DFT results

| compound | case | method | remark | result |
|---|---|---|---|---|
| Si–O bond cleavage in the low-k organosilicate cluster model Si(CH3)(OH)2–OSiH3 by HF with HCl in aqueous solution | associative mechanism, 3 additional explicit waters, preformed etchant complex at 1 mol/L | ωB97M-V/SMD//B3LYP-D4 | this method missed its lab check | electronic energy of the reactant complex relative to the separated reactants -45.5 kJ/mol; electronic energy of the first transition state relative to the separated reactants (Si-F forms and 2 H transfers) -5.3 kJ/mol; electronic energy of the first intermediate relative to the separated reactants (adduct) -51.6 kJ/mol; electronic energy of the second transition state relative to the separated reactants (H transfer) -6.8 kJ/mol; electronic energy of the second intermediate relative to the separated reactants (adduct) -23.0 kJ/mol; electronic energy of the third transition state relative to the separated reactants (Si-O breaks and H transfer) -16.0 kJ/mol |
| Ga-O bond breaking by acid hydrolysis (H3O⁺, aqueous) in the GaF2(H2O)-OGa(OH)2(H2O) cluster model of Ga2O3 | microsolvated by 3 additional H2O, c(etchant) = 1 mol/L, bond hydrolysis | ωB97M-V/SMD//B3LYP-D4 | this method missed its lab check; includes the metal's uptake of water; the metal may hold too few waters; forms with a further bridge, which can be much lower, were left out | electronic energy of the reactant complex relative to the separated reactants -116.2 kJ/mol; electronic energy of the transition state relative to the separated reactants (Ga-O breaks) -77.0 kJ/mol; electronic energy of the product complex relative to the separated reactants -90.9 kJ/mol |
| acetic acid-induced Si–O scission in Si(OSiH3)(OH)2-OSiH3 (a cluster mimicking SiO2) in aqueous medium | associative pathway, 3 additional explicit waters, etchant concentration 1 mol/L | ωB97M-V/SMD//B3LYP-D4 | this method missed its lab check | electronic energy of the reactant complex relative to the separated reactants -45.2 kJ/mol; electronic energy of the first transition state relative to the separated reactants (Si-O forms) -1.1 kJ/mol; electronic energy of the first intermediate relative to the separated reactants (adduct) -7.5 kJ/mol; electronic energy of the second transition state relative to the separated reactants (H transfer) 6.5 kJ/mol; electronic energy of the second intermediate relative to the separated reactants (adduct) 2.6 kJ/mol; electronic energy of the third transition state relative to the separated reactants (Si-O breaks) 7.4 kJ/mol |
| the aqueous cleavage of the Ge-Ge bond of GeH2(OH)-GeH3 (a cluster model of germanium) by F⁻ | 3 further explicit waters, etchant at 1 mol/L, associative path | ωB97M-V/SMD//B3LYP-D4 | this method missed its lab check | electronic energy of the reactant complex relative to the separated reactants -39.2 kJ/mol; electronic energy of the first intermediate relative to the separated reactants (adduct) -21.9 kJ/mol; electronic energy of the second transition state relative to the separated reactants (Ge-Ge breaks) 47.6 kJ/mol; electronic energy of the second intermediate relative to the separated reactants (with the bond broken and a new group on the center) 48.5 kJ/mol; electronic energy of the third intermediate relative to the separated reactants (with the bond broken and a new group on the center) 44.5 kJ/mol; electronic energy of the fourth transition state relative to the separated reactants (H transfer) 74.4 kJ/mol |
| the aqueous cleavage of the Si-O bond of Si(CH2SiH3)(OH)2-OSiH3 (a cluster model of a low-k film or a silane's monolayer) by F⁻ | 3 further explicit waters, etchant at 1 mol/L, associative path | ωB97M-V/SMD//B3LYP-D4 | this method missed its lab check | electronic energy of the reactant complex relative to the separated reactants -58.9 kJ/mol; electronic energy of the first transition state relative to the separated reactants (Si-F forms) -35.5 kJ/mol; electronic energy of the intermediate relative to the separated reactants (adduct) -46.7 kJ/mol; electronic energy of the second transition state relative to the separated reactants (Si-O breaks) -17.8 kJ/mol; electronic energy of the product complex relative to the separated reactants -37.9 kJ/mol |
| aqueous cleavage of the Si-As bond of Si(OH)3-AsH2 (a cluster model of arsenic-doped silicon) by water | pure water, 3 explicit water molecules added, via the associative pathway | ωB97M-V/SMD//B3LYP-D4 | this method missed its lab check | electronic energy of the reactant complex relative to the separated reactants -40.4 kJ/mol; electronic energy of the first transition state relative to the separated reactants (Si-O forms) 1.9 kJ/mol; electronic energy of the first intermediate relative to the separated reactants (adduct) -0.1 kJ/mol; electronic energy of the second transition state relative to the separated reactants (Si-As breaks) 37.7 kJ/mol; electronic energy of the second intermediate relative to the separated reactants (with the bond broken and a new group on the center) 28.4 kJ/mol; electronic energy of the third transition state relative to the separated reactants (2 H transfers) 30.5 kJ/mol |
| the aqueous cleavage of the Si-H bond of Si(GeH3)2(SiH3)-H (a cluster model of SiGe) by HF2⁻ | 3 further explicit waters, etchant at 1 mol/L, associative path | ωB97M-V/SMD//B3LYP-D4 | this method missed its lab check | electronic energy of the reactant complex relative to the separated reactants -23.4 kJ/mol; electronic energy of the first transition state relative to the separated reactants (Si-F forms and 2 H transfers) 9.9 kJ/mol; electronic energy of the intermediate relative to the separated reactants (adduct) 2.6 kJ/mol; electronic energy of the second transition state relative to the separated reactants (Si-H breaks and H transfer) 32.6 kJ/mol; electronic energy of the product complex relative to the separated reactants -74.3 kJ/mol |
| hydrolysis in aqueous acid (H3O⁺) of the silicon–nitrogen bond of SiH3-NHSiH3 (a cluster representing hydrogen-rich nitride or polysilazane) | associative pathway, 3 additional explicit waters, etchant concentration 1 mol/L | ωB97M-V/SMD//B3LYP-D4 | this method missed its lab check | electronic energy of the reactant complex relative to the separated reactants -25.2 kJ/mol; electronic energy of the intermediate relative to the separated reactants (adduct) -57.5 kJ/mol; electronic energy of the product complex relative to the separated reactants -85.0 kJ/mol |
| aqueous oxidation of the Si-Si bond of SiH2-SiH2 in the ring SiH2(SiH2)3 (a cluster model of amorphous silicon) by H2O2 | single-step oxidation in 1 M etchant, 3 extra water molecules treated explicitly | ωB97M-V/SMD//B3LYP-D4 | this method missed its lab check | electronic energy of the reactant complex relative to the separated reactants -24.8 kJ/mol; electronic energy of the transition state relative to the separated reactants (2 Si-O bonds form, Si-Si breaks, O-O breaks and 3 H transfers) 67.6 kJ/mol; electronic energy of the product complex relative to the separated reactants -556.7 kJ/mol |
| the aqueous cleavage of the Si-Ge bond of SiH2(GeH3)-GeH3 (a cluster model of SiGe) by water | 3 further explicit waters, in pure water, associative path | ωB97M-V/SMD//B3LYP-D4 | this method missed its lab check | electronic energy of the reactant complex relative to the separated reactants -24.3 kJ/mol; electronic energy of the first transition state relative to the separated reactants (Si-O forms and 2 H transfers) 72.1 kJ/mol; electronic energy of the first intermediate relative to the separated reactants (adduct) 70.9 kJ/mol; electronic energy of the second transition state relative to the separated reactants (Si-Ge breaks) 72.8 kJ/mol; electronic energy of the second intermediate relative to the separated reactants (with the bond broken and a new group on the center) 59.2 kJ/mol; electronic energy of the third transition state relative to the separated reactants (2 H transfers) 77.6 kJ/mol |
| aqueous scission of the silicon–germanium bond in Si(GeH3)(OH)2-GeH3 (a molecular model for SiGe) by HF in the presence of H3O⁺ | associative mechanism, 3 additional explicit waters, preformed etchant complex at 1 mol/L | ωB97M-V/SMD//B3LYP-D4 | this method missed its lab check | electronic energy of the reactant complex relative to the separated reactants -44.8 kJ/mol; electronic energy of the first transition state relative to the separated reactants (Si-F forms and H transfer) -5.4 kJ/mol; electronic energy of the first intermediate relative to the separated reactants (adduct) -21.9 kJ/mol; electronic energy of the second transition state relative to the separated reactants (Si-Ge breaks) -5.5 kJ/mol; electronic energy of the second intermediate relative to the separated reactants (with the bond broken and a new group on the center) -12.1 kJ/mol; electronic energy of the third transition state relative to the separated reactants (2 H transfers) -6.5 kJ/mol |
| the aqueous oxidation of the Si-Si bond of Si(OH)F2-SiH3 (a cluster model of silicon) by peracetic acid | 3 further explicit waters, etchant at 1 mol/L, multistep oxidation | ωB97M-V/SMD//B3LYP-D4 | this method missed its lab check | electronic energy of the reactant complex relative to the separated reactants -37.7 kJ/mol; electronic energy of the first transition state relative to the separated reactants (Si-O forms and H transfer) -15.2 kJ/mol; electronic energy of the intermediate relative to the separated reactants (adduct) -31.4 kJ/mol; electronic energy of the second transition state relative to the separated reactants (Si-O forms, Si-Si breaks and O-O breaks) -5.7 kJ/mol; electronic energy of the product complex relative to the separated reactants -596.4 kJ/mol |
| breaking of the silicon-silicon bond in Si(OH)3-SiH3 (a molecular model of silicon) by the F⁻ ion in water | associative pathway, 2 additional explicit waters, etchant concentration 1 mol/L | ωB97M-V/SMD//B3LYP-D4 | this method missed its lab check | electronic energy of the reactant complex relative to the separated reactants -65.9 kJ/mol; electronic energy of the first transition state relative to the separated reactants (Si-F forms) -39.9 kJ/mol; electronic energy of the first intermediate relative to the separated reactants (adduct) -58.4 kJ/mol; electronic energy of the second transition state relative to the separated reactants (Si-Si breaks) -27.5 kJ/mol; electronic energy of the second intermediate relative to the separated reactants (with the bond broken and a new group on the center) -51.3 kJ/mol; electronic energy of the third transition state relative to the separated reactants (H transfer) -39.8 kJ/mol |
| Si-O bond cleavage in Si(OH)3-OH by HF in aqueous solution | no further explicit waters, etchant at 1 mol/L, associative path | ωB97M-V/SMD//B3LYP-D4 | this method missed its lab check | electronic energy of the reactant complex relative to the separated reactants -27.5 kJ/mol; electronic energy of the first transition state relative to the separated reactants (Si-F forms and H transfer) 53.8 kJ/mol; electronic energy of the intermediate relative to the separated reactants (adduct) -45.9 kJ/mol; electronic energy of the second transition state relative to the separated reactants (Si-O breaks) -43.7 kJ/mol; electronic energy of the product complex relative to the separated reactants -62.1 kJ/mol |
| the aqueous cleavage of the Si-Si bond of SiH(SiH3)2-SiH3 (a cluster model of silicon) by HF with HCl | 3 further explicit waters, etchant at 1 mol/L, its parts already together, direct path with no adduct | ωB97M-V/SMD//B3LYP-D4 | this method missed its lab check | electronic energy of the reactant complex relative to the separated reactants -23.0 kJ/mol; electronic energy of the transition state relative to the separated reactants (Si-F forms, Si-Si breaks and 2 H transfers) 80.5 kJ/mol; electronic energy of the product complex relative to the separated reactants -110.6 kJ/mol |
| cleavage of the Si–O bond by H3PO4 in water for the Si(OSiH3)(OH)2-OH cluster model of SiO2 | associative pathway, 3 additional explicit waters, etchant concentration 1 mol/L | ωB97M-V/SMD//B3LYP-D4 | this method missed its lab check | electronic energy of the reactant complex relative to the separated reactants -53.9 kJ/mol; electronic energy of the first transition state relative to the separated reactants (Si-O forms and H transfer) -1.4 kJ/mol; electronic energy of the intermediate relative to the separated reactants (adduct) -22.8 kJ/mol; electronic energy of the second transition state relative to the separated reactants (Si-O breaks) -19.1 kJ/mol; electronic energy of the product complex relative to the separated reactants -59.1 kJ/mol |
| acid hydrolysis of the Si–Br bond in SiH(SiH3)2–Br (a cluster model of halogen-etched silicon) by H3O⁺ in aqueous solution | associative pathway, 3 additional explicit waters, etchant concentration 1 mol/L | ωB97M-V/SMD//B3LYP-D4 | this method missed its lab check; probably too high, as the hydronium must stay beside the bond | electronic energy of the reactant complex relative to the separated reactants -24.8 kJ/mol; electronic energy of the intermediate relative to the separated reactants (adduct) -21.7 kJ/mol; electronic energy of the second transition state relative to the separated reactants (Si-Br breaks and H transfer) -9.1 kJ/mol; electronic energy of the product complex relative to the separated reactants -16.1 kJ/mol |
| cleavage of the Ge–O bond by H3PO4 in water for the GeF3-OGe(OH)3 cluster model of GeO2 | associative pathway, 3 additional explicit waters, etchant concentration 1 mol/L | ωB97M-V/SMD//B3LYP-D4 | this method missed its lab check | electronic energy of the reactant complex relative to the separated reactants -53.2 kJ/mol; electronic energy of the first intermediate relative to the separated reactants (adduct) -112.2 kJ/mol; electronic energy of the second transition state relative to the separated reactants (Ge-O forms) -90.4 kJ/mol; electronic energy of the second intermediate relative to the separated reactants (adduct) -140.6 kJ/mol; electronic energy of the third transition state relative to the separated reactants (2 H transfers) -92.3 kJ/mol; electronic energy of the third intermediate relative to the separated reactants (adduct) -117.3 kJ/mol |
| cleavage of the Si–O bond by H3PO4 in water for the Si(OSiH3)(OH)2-OSiH3 cluster model of SiO2 | associative pathway, 3 additional explicit waters, etchant concentration 1 mol/L | ωB97M-V/SMD//B3LYP-D4 | this method missed its lab check | electronic energy of the reactant complex relative to the separated reactants -54.2 kJ/mol; electronic energy of the first transition state relative to the separated reactants (Si-O forms and H transfer) -23.3 kJ/mol; electronic energy of the first intermediate relative to the separated reactants (adduct) -28.7 kJ/mol; electronic energy of the second transition state relative to the separated reactants (H transfer) -7.1 kJ/mol; electronic energy of the second intermediate relative to the separated reactants (adduct) -13.0 kJ/mol; electronic energy of the third transition state relative to the separated reactants (Si-O breaks) -9.6 kJ/mol |
| aqueous cleavage of the Si-N bond of Si(OPO(OH)2)(OH)2-NHSiH3 (a cluster model of nitride in phosphoric acid) by water | pure water, 3 explicit water molecules added, via the associative pathway | ωB97M-V/SMD//B3LYP-D4 | this method missed its lab check | electronic energy of the reactant complex relative to the separated reactants -74.6 kJ/mol; electronic energy of the first transition state relative to the separated reactants (Si-O forms) -57.1 kJ/mol; electronic energy of the first intermediate relative to the separated reactants (adduct) -70.9 kJ/mol; electronic energy of the second transition state relative to the separated reactants (H transfer) -67.0 kJ/mol; electronic energy of the second intermediate relative to the separated reactants (adduct) -92.5 kJ/mol; electronic energy of the third transition state relative to the separated reactants (Si-N breaks) -69.3 kJ/mol |
| the aqueous cleavage of the Al-O bond of [Al(OH)3-OSi(OH)3]⁻ (a cluster model of a silicate of Al) by HCl | 3 further explicit waters, etchant at 1 mol/L, its parts already together, a path on which the metal first binds the new group | ωB97M-V/SMD//B3LYP-D4 | this method missed its lab check; includes the metal's uptake of water; the metal may hold too few waters; forms with a further bridge, which can be much lower, were left out | electronic energy of the reactant complex relative to the separated reactants -106.8 kJ/mol; electronic energy of the first transition state relative to the separated reactants (Al-Cl forms and H transfer) -48.2 kJ/mol; electronic energy of the intermediate relative to the separated reactants (with the bond whole and a new group other than water on the metal) -59.9 kJ/mol; electronic energy of the second transition state relative to the separated reactants (Al-O breaks) -53.9 kJ/mol; electronic energy of the product complex relative to the separated reactants -75.5 kJ/mol |
| the aqueous cleavage of the Ge-N bond of Ge(OH)3-NHGe(OH)3 (a cluster model of the oxidised surface of a nitride of Ge) by F⁻ | 3 further explicit waters, etchant at 1 mol/L, associative path | ωB97M-V/SMD//B3LYP-D4 | this method missed its lab check | electronic energy of the reactant complex relative to the separated reactants -72.8 kJ/mol; electronic energy of the first transition state relative to the separated reactants (Ge-F forms) -62.7 kJ/mol; electronic energy of the first intermediate relative to the separated reactants (adduct) -79.8 kJ/mol; electronic energy of the second transition state relative to the separated reactants (H transfer) -26.3 kJ/mol; electronic energy of the second intermediate relative to the separated reactants (adduct) -79.6 kJ/mol; electronic energy of the third transition state relative to the separated reactants (H transfer) -61.5 kJ/mol |
| aqueous cleavage of the Si-N bond of Si(NH2)3-NH2 (a cluster model of silicon nitride) by HO2⁻ (keeping its O-O bond) | associative pathway, 3 additional explicit waters, etchant concentration 1 mol/L | ωB97M-V/SMD//B3LYP-D4 | this method missed its lab check | electronic energy of the reactant complex relative to the separated reactants -40.5 kJ/mol; electronic energy of the first transition state relative to the separated reactants (Si-O forms) -13.6 kJ/mol; electronic energy of the first intermediate relative to the separated reactants (adduct) -38.5 kJ/mol; electronic energy of the second transition state relative to the separated reactants (H transfer) -22.2 kJ/mol; electronic energy of the second intermediate relative to the separated reactants (adduct) -51.6 kJ/mol; electronic energy of the third intermediate relative to the separated reactants (adduct) -52.6 kJ/mol |
| HF2⁻ attack on a Si(OH)F2-OSiH3 cluster representing SiO2 with Si–O bond rupture in aqueous medium | associative pathway, 6 additional explicit waters, etchant concentration 1 mol/L | ωB97M-V/SMD//B3LYP-D4 | this method missed its lab check | electronic energy of the reactant complex relative to the separated reactants -37.9 kJ/mol; electronic energy of the first transition state relative to the separated reactants (Si-F forms) -27.6 kJ/mol; electronic energy of the first intermediate relative to the separated reactants (adduct) -63.5 kJ/mol; electronic energy of the second transition state relative to the separated reactants (Si-F forms and H transfer) -29.8 kJ/mol; electronic energy of the second intermediate relative to the separated reactants (adduct) -67.9 kJ/mol; electronic energy of the third transition state relative to the separated reactants (H transfer) -66.9 kJ/mol |